First-principles data

## cubic TlMg$_{2}$Li (Fm-3m)
PBE results
DOS near E$_{F}$ (about ±0.2 eV): 0.314 states/eV per atom
average v$_{F}$: 7.583 10⁵ m/s
direction-averaged Drude plasma frequency: 4.861 eV
ρ$_{0λ}$ averaged over transport directions: 17.86 10⁻¹⁶ Ω m²

## trigonal TlHgAsCl (P3m1), at 2 gigapascals
r2SCAN results
remark: doubtful
DOS near E$_{F}$ (about ±0.2 eV): 0.175 states/eV per atom
average v$_{F}$: 9.250 10⁵ m/s

## AgCu2Sn (F-43m)
PBE results
DOS near E$_{F}$ (about ±0.2 eV): 0.233 states/eV per atom
average v$_{F}$: 11.35 10⁵ m/s

## orthorhombic WTa (Cmmm)
PBEsol+SOC results
DOS near E$_{F}$ (about ±0.2 eV): 0.762 states/eV per atom
average v$_{F}$: 6.207 10⁵ m/s

## orthorhombic Al$_{2}$CuAgNi$_{2}$ (Amm2)
PBEsol results
DOS near E$_{F}$ (about ±0.2 eV): 0.373 states/eV per atom

## rock-salt vanadium(III) nitride (Fm-3m)
PBE results
DOS near E$_{F}$ (about ±0.2 eV): 0.874 states/eV per atom
average v$_{F}$: 4.254 10⁵ m/s

## Pt2PdNiSi4 (Pm), at 12 GPa
LDA results
DOS near E$_{F}$ (about ±0.2 eV): 0.243 states/eV per atom

## trigonal BiSnBr (P3m1)
PBEsol+D3 results
remark: doubtful
DOS near E$_{F}$ (about ±0.2 eV): 0.412 states/eV per atom

## orthorhombic InAu (Cmmm), at 1.5 gigapascals
PBE results
DOS near E$_{F}$ (about ±0.2 eV): 0.270 states/eV per atom
average v$_{F}$: 12.95 10⁵ m/s

## titanium(III) nitride
LDA (VWN) results
DOS near E$_{F}$ (about ±0.2 eV): 0.423 states/eV per atom
average v$_{F}$: 7.024 10⁵ m/s

## rhombohedral CoNiO$_{2}$ (R-3m)
SCAN results
remark: doubtful
DOS near E$_{F}$ (about ±0.2 eV): 0.180 states/eV per atom

## CoSe (P63/mmc), -1.2% uniaxial strain along [0001]
PBE results
DOS near E$_{F}$ (about ±0.2 eV): 0.897 states/eV per atom

## fluorite-type CoSi2 (Fm-3m), -3% biaxial strain in the (001) plane
WC results
DOS near E$_{F}$ (about ±0.2 eV): 0.342 states/eV per atom
average v$_{F}$: 7.304 10⁵ m/s

## tetragonal Ti$_{2}$SnSrSe$_{6}$ (P4/mmm), at 6 gigapascals
PBE results
remark: doubtful
DOS near E$_{F}$ (about ±0.2 eV): 0.335 states/eV per atom

## rhombohedral NiAgPI (R3m)
WC results
DOS near E$_{F}$ (about ±0.2 eV): 0.540 states/eV per atom
average v$_{F}$: 3.371 10⁵ m/s

## orthorhombic Cu$_{2}$SrO$_{3}$ (Cmmm), (010) biaxial strain, ε = -3.6%
r2SCAN results
DOS near E$_{F}$ (about ±0.2 eV): 0.321 states/eV per atom
strain energy E$_{s}$: 21.71 meV atom⁻¹
mean in-plane normal stress in the tension-positive convention: -7.611 GPa

## orthorhombic AlCuTi$_{2}$ (Pmmm), in the Mn$_{2}$CuAl lattice
PBE results
DOS near E$_{F}$ (about ±0.2 eV): 0.960 states/eV per atom
average v$_{F}$: 2.902 10⁵ m/s

## cubic ZnMn (Pm-3m)
r2SCAN results
remark: not the ground state
DOS near E$_{F}$ (about ±0.2 eV): 0.484 states/eV per atom
average v$_{F}$: 6.431 10⁵ m/s
spin polarization P close to the Fermi level: -39.21 %
maximum local spin moment: 3.734 μB
experiment: Mn0.50Zn0.50 (alloy, β1, CsCl type, Pm-3m): ordered moment 3.4 μB (for Mn, canted, total Mn moment, neutron diffraction)

## orthorhombic RuVO$_{4}$ (Cmmm), +2% (001) biaxial strain, out-of-plane dimension fixed
PBE results
DOS near E$_{F}$ (about ±0.2 eV): 0.629 states/eV per atom
strain energy E$_{s}$: 13.47 meV atom⁻¹
mean in-plane normal stress in the tension-positive convention: 10.35 GPa

## rhombohedral GeHfCSn (R3m)
PBE results
DOS near E$_{F}$ (about ±0.2 eV): 0.476 states/eV per atom

## La2RuBiO6 (Fm-3m)
LDA results
DOS near E$_{F}$ (about ±0.2 eV): 0.461 states/eV per atom
maximum local spin moment: 0.480 μB

## orthorhombic Al$_{2}$CuTi (Imm2)
PBE results
DOS near E$_{F}$ (about ±0.2 eV): 0.880 states/eV per atom
average v$_{F}$: 3.246 10⁵ m/s
spin polarization P close to the Fermi level: -3.24 %
maximum local spin moment: 0.134 μB
direction-averaged Drude plasma frequency: 4.675 eV
ρ$_{0λ}$ averaged over transport directions: 9.037 10⁻¹⁶ Ω m²

## monoclinic Sn$_{3}$Ge (C2/m), uniaxially strained by -1.5% along [100]
PBE results
DOS near E$_{F}$ (about ±0.2 eV): 0.433 states/eV per atom

## trigonal AlTaHfC (P-3m1)
LDA results
DOS near E$_{F}$ (about ±0.2 eV): 0.307 states/eV per atom